Calculated properties

1. CuGaOTe [No. 129], constrained to the CuAlOTe lattice: HSE06 computed band gap 0.0 eV
2. FeNb2S6 [No. 8], ordering with Cm symmetry, 56% of pairs unlike: HISS (remark: doubtful) computed band gap 0.2 eV
3. Rh6Zn3Al2Ga [No. 65]: PBEsol computed band gap 0.0 eV
4. IrCu11 [P-62m], +3% biaxial strain in the (11-20) plane, other dimensions held: r2SCAN computed band gap 0.0 eV
5. NaYSSe [No. 160]: DD-r²SCANH computed band gap 3.4 eV
6. Ba2HfTaO6 [No. 123]: LDA (VWN) computed band gap 0.0 eV
7. Cs2TlAlCl6 [Fm-3m], +1.5% biaxial strain in the (111) plane: HSE06 computed band gap 4.9 eV
8. Y4CPb2 [No. 139]: HSE06 computed band gap 0.0 eV